At the r2SCAN+U level, KNaNi2O4 (space group P-1) shows a formation enthalpy of -1.26 eV atom⁻¹.

According to r2SCAN+rVV10, BaBeC3 (space group P4/nmm) has a formation enthalpy of 0.02 eV atom⁻¹.